DFT results

compound & symmetry & measured & functional & result \\
\hline
B₂Fe₅Ge & No. 140 & - & r2SCAN meta-GGA & m(Ge) -0.08 μ_B; m(B) -0.11 μ_B \\
AlAuBa₂Zn₆ & No. 12 & - & r2SCAN meta-GGA & occupation n_5p per Ba atom 6.0; occupied Ba 5p band center relative to the Fermi level -14.07 eV; occupation n_5d per Au atom 9.8; occupied Au 5d band center relative to the Fermi level -4.97 eV; occupation n_3d per Zn atom 10; occupied Zn 3d band center relative to the Fermi level -7.54 eV \\
Sr2CaTi3O9 & Fmm2 & - & r2SCAN meta-GGA & volume 12 Å^3/atom \\
H₄HgO₆Te & No. 33 & - & HSE06 hybrid DFT & calculated bandgap energy 4.0 eV \\
Co₂Ni₄Sc & No. 139 & - & r2SCAN meta-GGA & bare plasma frequency ω_pl 4.23 eV; rms electron group velocity at E_F 2.68 ×10⁵ m/s; ρ_0 × λ 9.65 ×10⁻¹⁶ Ω m²; lowest free-carrier plasma energy 4.12 eV; largest intraband plasma frequency 4.44 eV; ρλ product along the best axis 7.34 ×10⁻¹⁶ Ω m² \\
BaAg2InTe4 & I-42m & - & r²SCAN+rVV10 & Im ε_inter at ħω = 3 eV 7.6; Im ε_inter at ħω = 5 eV 9.1 \\
HfNbZn₄ & No. 216 & - & r2SCAN meta-GGA & Im ε_inter at ħω = 0.5 eV 70; Im ε_inter at ħω = 0.75 eV 45; Im ε_inter at ħω = 1 eV 44; Im ε_inter at ħω = 1.25 eV 29; Im ε_inter at ħω = 1.5 eV 28; Im ε_inter at ħω = 2 eV 18 \\
KIO2Cl2 & Cmcm & - & r²SCAN+rVV10 shifted to the HSE06 gap & lowest photon energy with direct absorption coefficient α_dir ≥ 1 μm⁻¹ 4.58 eV; calculated blueshift of the absorption onset from the bandgap 0.06 eV; lowest photon energy with direct absorption coefficient α_dir ≥ 10 μm⁻¹ 4.59 eV; coefficient of direct absorption for 589 nm light 0.00 per μm; maximum theoretical PV efficiency for a 0.5-micrometer-thick absorber (direct absorption only) 0.0 % \\
CoLa₆Sn₂ & No. 225 & - & r2SCAN meta-GGA & volume-specific absorption cross-section σ_abs/V of a small sphere in H₂O (400–700 nm) 14 μm²/μm³; volume-specific absorption cross-section σ_abs/V of a small sphere in H₂O (700–1350 nm) 6.1 μm²/μm³ \\
AsRuSe & No. 14 & density = 8.11 g/cm³ (arsenopyrite type, 298 K, X-ray density) & r2SCAN meta-GGA & shear modulus of elasticity 102 GPa; Young's modulus 249 GPa; Poisson ratio 0.22; density 7.99 g cm⁻³; bulk modulus −V(∂P/∂V) 149 GPa; universal anisotropy index (5G_V/G_R + K_V/K_R − 6) 0.34 \\
Hf2Co3Ga & P63/mmc & - & r2SCAN meta-GGA & avg. spin mag. moment per Co (own + induced) 1.01 μ_B \\
C₆H₁₁BrN₂O & No. 2 & - & r²SCAN+rVV10 & electron DOS effective mass 11 m_0; N_c at room temperature 8.8e+20 per cm³; energy difference between the first and second conduction bands 0.07 eV; m_h* 4.5 m_0; valence band DOS mass 5.1 m_0; effective density of states in the valence band at room temperature 2.8e+20 per cm³ \\